DFT results

Q: What does r2SCAN+rVV10 give for the etch step (*O)SiF2(CH3) + HCl(g) → *OH + SiClF2(CH3)(g) (HCl breaking the last Si-O back bond) on hydroxylated α-cristobalite SiO2(101) (4.9 OH/nm², single silanols) (simulation cell of 1.63 nm²)?
A: The calculated gap between the highest occupied and lowest unoccupied levels of the thin slab before reaction, including surface states is 6.71 eV and the calculated thin-slab band gap including surface states after the reaction step and removal of any gaseous product is 6.71 eV.